compound; space group; system; theory; remark; net spin moment of the cell [μB]; largest spin moment on one atom [μB]
AlBNP; P-6m2, No. 187; substitutional Ti impurity at the Al site (Ti_Al), under +1.5% of biaxial strain in the (0001) plane (on the ordered crystal's own axes), 12.5% Ti; r²SCAN; doubtful: the moment doesn't fit the electron count, so bands are partly filled on this k-mesh; 0.574; 0.053